Simulation summary

Task: estimate the r²SCAN+rVV10 result for Ba3AlS4Br (space group Pnma, #62).
Answer: occupied Br 4p band centre relative to the VBM -2.81 eV

Task: estimate the r2SCAN meta-GGA result for V4Cr3 (space group R-3m, #166).
Answer: V 3d partial density of states at the Fermi level per eV per V atom 0.89 and Cr 3d partial density of states at the Fermi level per eV per Cr atom 0.65

Q: What does r2SCAN meta-GGA give for Sr2Ir3InSn4 (space group P-4m2, #115)?
A: The CIE L* is 78, the a* value is -6, the colour coordinate b* is 12 and the CIE 1976 a,b chroma is 14.

Q: What does r2SCAN meta-GGA give for gamma-Mg17Al12?
A: The cell volume per atom is 20 Å³/atom.

Q: What does r2SCAN meta-GGA give for Ba2AcSbO6 (space group C2/m, #12)?
A: The r2SCAN band gap without spin-orbit coupling is 4.47 eV.

Task: estimate the r²SCAN+U result for FeVO3 (space group P21/c, #14).
Answer: Fe 3d PDOS per atom integrated over occupied states 6.1, occupied Fe 3d band centre relative to the VBM -3.49 eV, V 3d PDOS per atom integrated over occupied states 3.0, occupied V 3d band centre relative to the VBM -3.66 eV, O 2p PDOS per atom integrated over occupied states 5.0 and occupied O 2p band centre relative to the VBM -4.35 eV

Task: estimate the HSE06 hybrid DFT result for C15H16N5O3 (space group P-1).
Answer: calculated direct band gap 2.26 eV

Q: What does r²SCAN+U give for AgFe2F8 (space group C2/m)?
A: The formation enthalpy is -2.2 eV/atom.